Nb at the Σ13 symmetric tilt grain boundary of bcc Mo with boundary plane (431) and tilt axis [-111], one solute atom per 1.01 nm²
functional: PBEsol
remark: the same calculation in r2SCAN missed its lab check
lowest segregation energy, referenced to a substitutional site in bulk Mo (negative values favour segregation): -0.28 eV